Q: What does r2SCAN+rVV10 give for BaPbIn2I6 (space group R3)?
A: The nearest-neighbour Pb–I distance is 3.21 Å, the nearest-neighbour Ba–I distance is 3.39 Å and the nearest-neighbour In–I distance is 3.44 Å.

Task: estimate the DFT (r2SCAN) result for cubic Fe3ScC (space group Pm-3m, #221).
Answer: nearest-neighbour Fe–C distance 1.96 Å and nearest-neighbour Sc–Fe distance 2.77 Å